Simulation summary

Compound & Case & Theory & Remark & Bader charge of C (ground state) [e] & Bader charge of C (with the core hole, counting its charge) [e] & Adsorbate's gain of Bader electrons with the core hole (which overstates the charge transfer) & Range of the initial-state C 1s shifts over the like atoms (highest less lowest) [eV] \\
\hline
α-cristobalite SiO2(101) with 4.9 single silanols per nm² & C atom (in C6H17HfN2O; bonded to 3 H and C; one of 2 alike) of the adsorbed product of the step O-Hf(NEtMe)3* + H2O → O-Hf(NEtMe)2(OH)* + HNEtMe (earlier: Hf(NEtMe)4 binds at O-H and loses NEtMe as HNEtMe), coverage 0.61 per nm² & r2SCAN on r2SCAN+rVV10 geometries & the product may have lower forms & 0.09 & -1.04 & 0.05 & 0.25 \\